## Ti6PtSn (space group Pm-3), Au substituting for Pt, 1 in 4
r2SCAN meta-GGA results
substitution energy: 1.05 eV

## NbW<sub>3</sub>Se<sub>7</sub>Te (space group P3m1, #156), I<sub>Se</sub> (site 4 of 7), 1-in-21 replacement
rVV10 results
substitution energy: 0.01 eV

## Zn<sub>2</sub>Mo<sub>3</sub>O<sub>8</sub> (zinc molybdenum oxide) (space group P6<sub>3</sub>mc, #186), W<sub>Zn</sub> (4-fold site), 1-in-4 replacement
DFT (PBEsol) results
remark: doubtful: a label or description may not fit the structure that was computed
substitution energy: 1.65 eV

## B20 PtAl (space group P2<sub>1</sub>3, #198), Cr<sub>Pt</sub>, 1-in-32 replacement
r2SCAN meta-GGA results
remark: doubtful
substitution energy: 1.86 eV

## D022 vanadium trialuminide (space group I4/mmm, #139), Sn<sub>Al</sub> (site 2 of 2), 1-in-27 replacement
PET-MAD-S 1.6 (machine-learned potential) results
substitution energy: 1.25 eV

## Rb<sub>3</sub>KAg<sub>2</sub>Sb<sub>2</sub> (rubidium potassium silver antimonide) (space group Pm, #6), Sr<sub>K</sub>, 1-in-4 replacement
r²SCAN+D3(BJ)-ATM+SOC results
remark: doubtful: it includes the strain energy of another functional's geometry
substitution energy: 0.26 eV

## BSe, Ga substituting for B in a sheet, 1 in 32
MACE-MPA-0 (machine-learned potential) results
substitution energy: 0.42 eV

## intermetallic FeCo<sub>2</sub>Ga (space group Fm-3m, #225), Pt<sub>Fe</sub>, 1-in-8 replacement
DFT (PBEsol) results
substitution energy: 0.54 eV